At the r²SCAN+rVV10 level, the MgSc2Ga2(1 0 0) surface (P4/mbm) (7.2 Å thick) (remark: doubtful: it includes the strain energy of another functional's geometry) shows a surface energy γ of 1.71 J m-2.
In experiments on Pd (fcc, Fm-3m), the mean surface energy is 2.1 J/m². At the DFT (r2SCAN) level, the (001) surface of Pd (Fd-3m) (6.6 Å film) shows a surface energy γ of 1.61 J m-2.
At the DFT (PBE) level, the ordered NiGe0.5Si0.5(0 1 0) surface (P21/m) (5.1 Å thick) shows a surface energy γ of 1.55 J m-2.
According to r²SCAN+rVV10, the ordered In0.5Ga0.5Sb(11-20) surface (P3m1) (8.9 Å thick) (remark: doubtful: it includes the strain energy of another functional's geometry) has a surface energy γ of 0.50 J m-2.
At the DFT (PBEsol) level, the orthorhombic platinum silicide(1 0 0) surface (Pnma) (11.2 Å thick) shows a surface energy γ of 1.75 J m-2.
At the DFT (PBEsol) level, the (0001) surface of TaGe2 (P6222) (6.7 Å film) shows a surface energy γ of 2.07 J m-2.
According to optB88-vdW, the La2PtAu(0 1 0) surface (Amm2) (3.9 Å thick) has a surface energy γ of 1.29 J m-2.
At the PBEsol+D3 level, the (010) surface of CaMgC4 (Cm) (7.4 Å film) (remark: doubtful: it includes the strain energy of another functional's geometry) shows a surface energy γ of 0.63 J m-2.
At the DFT (PBE) level, the (100) surface of HfNiSi2 (Pmn21) (5.8 Å film) shows a surface energy γ of 1.40 J m-2.
According to MACE-MPA-0+D3(BJ) (machine-learned potential), the (11-20) surface of GaAlN2 (P3m1) (4.7 Å film) has a surface energy γ of 2.31 J m-2.
At the SevenNet-l3i5 (machine-learned potential) level, the chalcopyrite silver gallium selenide(1 1 0) surface (8.4 Å thick) shows a surface energy γ of 0.28 J m-2.
At the DFT (PBE) level, the TiMo5(1 0 1) surface (P4/mmm) (6.0 Å thick) shows a surface energy γ of 3.08 J m-2.